Calculated properties

compound	symmetry	case	method	remark	result
Pt3Te2	R32, no. 155	-	SCAN+rVV10	doubtful: it includes the strain energy of another functional's geometry	energy of formation -0.34 eV per atom
Ba8Pd3Cu	R-3m	-	SOGGA	-	density of states within about 0.4 eV of the Fermi level 0.768 states/eV per atom
Al3Pt5	Pbam, no. 55	arsenic-for-aluminum substitution (As_Al) (next to 2 Al and 10 Pt), 1 in 12	r²SCAN	-	lattice constant a 5.434 Å; lattice constant b 10.91 Å; lattice constant c 3.971 Å; mean distance from the doped site to its 12 nearest neighbours 2.857 Å; change in volume per atom 1.274 %
Ag2Au3Ba3	Cmcm, no. 63	-	MACE-MPA-0 (machine-learned potential)	without LO-TO splitting	top optical phonon 120 cm⁻¹
tungsten diphosphide	C2/m, no. 12	tin-for-tungsten substitution (Sn_W), 1 in 12	r²SCAN+SOC	doubtful: it includes the strain energy of another functional's geometry	substitution energy 4.05 eV
Cu3Fr3Sb2	R-3m, no. 166	-	HSE06	-	elastic constant C44 6.87 GPa; Poisson's ratio (Hill average) 0.363; longitudinal speed of sound in a polycrystal 1.923 km/s; transverse speed of sound in a polycrystal 0.893 km/s; elastic Debye temperature 89.43 K
Y3ScGe8	C222	-	HSE06	-	density of states within about 0.4 eV of the Fermi level 0.317 states/eV per atom; energy of mixing from YGe2 and ScGe2 in the I41/amd structure 12.83 meV/atom
CdMg2S4Zn	Cm, no. 8	-	PBEsol	-	volume 22.2 Å³ per atom